Simulation summary

rubidium silver antimonide (Rb2AgSb) in Cmcm, #63
functional: PBEsol
bulk modulus: 17 GPa

intermetallic SrPdAu4 in F-43m, #216
functional: PBEsol
bulk modulus: 119 GPa

Pt6AuMn in Fm-3m
functional: PET-OMat-S (machine-learned potential)
remark: not the ground state
bulk modulus: 179 GPa

AlGa3P2Bi2 in C2, #5
functional: PBEsol
bulk modulus: 60 GPa

Y4SiSeS2 in P2/m
functional: PET-OMat-S (machine-learned potential)
bulk modulus: 76 GPa

Cu2HgGeTeSSe2 in P1, #1
functional: PET-OMAD-S (machine-learned potential)
bulk modulus: 61 GPa

ScNbO4 in P21/c
functional: SevenNet-0+D3(BJ) (machine-learned potential)
bulk modulus: 195 GPa

SrLaAl2Si2 in P-3m1
functional: PBEsol
bulk modulus: 67 GPa

CdHg4Se2STe2 in Cm, #8
functional: SevenNet-l3i5 (machine-learned potential)
bulk modulus: 39 GPa

MoGeSi in F222
functional: PBEsol
bulk modulus: 195 GPa

CdAl2SeTe3 in P1
functional: r²SCAN
bulk modulus: 32 GPa

GaPSiTe in P3m1, #156
functional: rev-vdW-DF2
bulk modulus: 30 GPa

WSnS2Se2 in P-6m2, #187
functional: rVV10
bulk modulus: 43 GPa

hafnium tantalum tungsten carbide (HfTaW4C4) in P2/m, #10
functional: r²SCAN
bulk modulus: 323 GPa

Ba4N2HI in R-3m, #166
functional: MACE-MPA-0 (machine-learned potential)
bulk modulus: 36 GPa

La2Pd2SnAs in P-6m2
functional: PBEsol
bulk modulus: 89 GPa

gold gallium telluride (AuGaTe2) in I-42d, #122
functional: PBEsol
bulk modulus: 55 GPa

Y4As3Sb in Cmmm, #65
functional: PET-OMAD-S (machine-learned potential)
bulk modulus: 72 GPa

intermetallic ZrRuGa in Imma, #74
functional: PBEsol
bulk modulus: 180 GPa

W3PN2 in R32
functional: PBEsol
bulk modulus: 273 GPa

Zn5STe4 in I-4m2
functional: PET-OMAD-S (machine-learned potential)
bulk modulus: 53 GPa

Ge2BiNbO6 in R3, #146
functional: rVV10
bulk modulus: 44 GPa

Ta2Ti2CN in P-3m1, #164
functional: PET-MAD-S 1.6 (machine-learned potential)
bulk modulus: 204 GPa

MgGa2SnAs4 in I-42m
functional: PBE0
bulk modulus: 63 GPa